Compound  Space group  Functional  √⟨v_F²⟩ [10⁵ m/s]  Plasma frequency ω_p along a [eV]  Drude plasma frequency for E ∥ b [eV]  ħω_p,c [eV]
In3SnO6  R-3  r2SCAN  8.89  3.62  3.62  3.51